With rev-vdW-DF2, we obtain for the band of the bend of OH bonded to Si (the higher in wavenumber of 2 such; one mode per cell) at the reacting site after the step O-Hf(C5H5)(OH)2* + H2O → O-Hf(OH)3* + CpH (earlier: HfCp(NMe2)3 binds at O-H and loses NMe2 as HNMe2, then H2O replaces the grafted group's NMe2 with OH, releasing HNMe2 (twice)) on α-cristobalite SiO2(101) with 4.9 single silanols per nm² (1.6 nm² cell) (remark: such values missed their lab check in r2SCAN+rVV10; the product may have lower forms) a band position (harmonic approximation) of 1103 cm^-1.

Calculations on the band of the antisymmetric N-H stretch of NH2 bonded to Hf (3 modes per cell) at the reacting site after the step N-HfCl(NH2)2* + NH3 → N-Hf(NH2)3* + HCl (earlier: HfCl4 binds at N-H and loses Cl as HCl, then NH3 replaces the grafted group's Cl with NH2, releasing HCl (twice)) on (0001) face of beta-Si₃N₄ carrying 6.0 NH₂ sites and 6.0 NH sites per nm² (1.5 nm² cell) with r2SCAN+rVV10 (remark: such values missed their lab check in r2SCAN+rVV10; the product may have lower forms) yield an intensity-weighted band centre (harmonic) of 3566 cm^-1, a 0→1 transition wavenumber (Morse oscillator estimate) of 3406 cm^-1 and a harmonic vibrational frequency upon H-to-D isotopic substitution of 2625 cm^-1.

Calculations on the band of the C-O stretch of O bonded to C and Ru (the lower in wavenumber of 2 such; one mode per cell) at the reacting site before the step W(CO)5* → W(CO)4* + CO* (earlier: W(CO)6 dissociates at its bond to CO) on bare Ru(0001) surface (1.0 nm² cell) with r2SCAN+rVV10 (remark: such values missed their lab check in r2SCAN+rVV10) yield a band position (harmonic approximation) of 1518 cm^-1.

Calculations on the band of the rock of CH2 bonded to C and two Rh (one mode per cell) at the reacting site before the step Et* + H* → C2H6 (earlier: C2H6 dissociates at a bond to H) on bare Rh(111) surface (1.0 nm² cell) with GGA-PBEsol (remark: such values missed their lab check in r2SCAN+rVV10) yield a band position (harmonic approximation) of 526 cm^-1.

With rev-vdW-DF2, we obtain for the band of the rock of CH3 bonded to N (mixed with the antisymmetric N-C stretch of CH3 bonded to N; the 3rd highest in wavenumber of 3 such; 6 modes per cell) at the reacting site after the step O-H* + Hf(NMe2)4 → O-Hf(NMe2)3* + HNMe2 on Ge(100)-(2×1):H,OH (one of each per dimer, OH at the same end of every dimer in a row) (1.3 nm² cell) (remark: the product may have lower forms) an intensity-weighted band centre (harmonic) of 1048 cm^-1.

With r2SCAN+rVV10, we obtain for the band of the Si-H stretch of SiH3 bonded to Si (the higher in wavenumber of 2 such; one mode per cell) at the reacting site after the step SiH3CH3(g) → SiH3* + CH3* (at two bonded surface atoms (bare Si and bare Si)) on (110)-oriented silicon with hydrogen surface termination outside the reaction site (1.3 nm² cell) (remark: the product may have lower forms) a band position (harmonic approximation) of 2240 cm^-1, a 0→1 transition wavenumber (Morse oscillator estimate) of 2163 cm^-1 and a harmonic vibrational frequency upon H-to-D isotopic substitution of 1615 cm^-1.

Calculations on the band of the rock of CH3 bonded to Si (mixed with the antisymmetric Si-C stretch of CH3 bonded to Si; the 2nd highest in wavenumber of 3 such; 2 modes per cell) at the reacting site after the step O-H* + SiMe3(NMe2) → O-SiMe3* + HNMe2 on hydroxylated monoclinic ZrO₂(001) slab carrying 7.5 bridging OH groups per square nanometer (1.1 nm² cell) with rev-vdW-DF2 (remark: such values missed their lab check in r2SCAN+rVV10; the product may have lower forms) yield an intensity-weighted band centre (harmonic) of 744 cm^-1.

Calculations on the H-Hf pair (Hᵢ–Hf(La)) in A-La₂O₃ (charge 0, at a 4-fold site of O, Cs symmetry, local vibrational mode: the 4th highest of 5, mostly of atoms other than the defect's H) with r2SCAN meta-GGA (remark: its lab check passed, but had no case like this) yield a harmonic wavenumber ν̃ of 618 cm^-1.

With RPBE at r2SCAN's lattice, we obtain for a vacancy of O next to interstitial H in wurtzite BeO in P63mc (charge +1, C3v symmetry, local vibrational mode: the 2nd highest of 2) (remark: the H fills the vacancy; may lie within the host's longitudinal optical band) a harmonic wavenumber ν̃ of 1106 cm^-1.

With r2SCAN meta-GGA, we obtain for a N interstitial (Nᵢ) in AsGa (charge -1, Cs symmetry, local vibrational mode: the 2nd highest of 3) a harmonic wavenumber ν̃ of 623 cm^-1, a harmonic frequency calculated in the 64-atom host supercell with one k-point of 599 cm^-1 and a harmonic vibrational frequency with the defect's ¹⁴N replaced by ¹⁵N of 605 cm^-1.

Calculations on the H-vacancy pair (Hᵢ–V(Zr)) in zircon-type O₄SiZr (charge -3, C1 symmetry, local vibrational mode: the only one, mainly a stretch of O-H) with PBEsol at r2SCAN's lattice yield a harmonic wavenumber ν̃ of 3339 cm^-1.

Calculations on the band of the symmetric Mo-N stretch of NH bonded to two Mo and N (mixed with the skeletal bend at NH bonded to two Mo and N; one mode per cell) at the reacting site after the step N2H4 → NHNH2* + H* (N2H4 dissociates at a bond to H) on Mo(110) bearing 0.5 ML O at threefold hollow sites in a (2×1) arrangement (1.1 nm² cell) with r2SCAN+rVV10 (remark: such values missed their lab check in r2SCAN+rVV10; the product may have lower forms) yield a band position (harmonic approximation) of 533 cm^-1 and a harmonic vibrational frequency upon H-to-D isotopic substitution of 498 cm^-1.

Calculations on the band of the rock of CH3 bonded to Si (mixed with the antisymmetric Si-C stretch of CH3 bonded to Si; the 2nd highest in wavenumber of 3 such; 2 modes per cell) at the reacting site after the step SiMe3(NMe2) → SiMe3* + NMe2* on bare Au(111) surface (1.2 nm² cell) with r2SCAN+rVV10 (remark: such values missed their lab check in r2SCAN+rVV10; the real surface's full reconstruction is left out; the product may have lower forms) yield an intensity-weighted band centre (harmonic) of 743 cm^-1.

Calculations on the band of the bend of OH bonded to two Hf (the 2nd highest in wavenumber of 5 such; one mode per cell) at the reacting site after the step O-H* + O-HfCl3* → (O)2HfCl2* + HCl (earlier: HfCl4 binds at O-H and loses Cl as HCl) on amorphous HfO₂ with 6.7 OH/nm² (1.2 nm² cell) with rev-vdW-DF2 (remark: such values missed their lab check in r2SCAN+rVV10; one small patch, and a learned potential made the glass; the product may have lower forms) yield a band position (harmonic approximation) of 884 cm^-1.

With RPBE at r2SCAN's lattice, we obtain for the Ga-C pair (Ga(In)–C(O)) in bixbyite In₂O₃ in Ia-3 (charge +2, C1 symmetry, local vibrational mode: the 2nd highest of 3 found about its light atoms) (remark: its lab check passed, but had no case like this) a harmonic wavenumber ν̃ of 1353 cm^-1.

With r2SCAN+rVV10, we obtain for the band of the bend of IrH bonded to 9 Ir (the higher in wavenumber of 2 such; one mode per cell) at the reacting site before the step Et* + H* → C2H6 (earlier: C2H6 dissociates at a bond to H) on bare Ir(111) surface (1.0 nm² cell) (remark: such values missed their lab check in r2SCAN+rVV10) a band position (harmonic approximation) of 467 cm^-1 and a harmonic vibrational frequency upon H-to-D isotopic substitution of 333 cm^-1.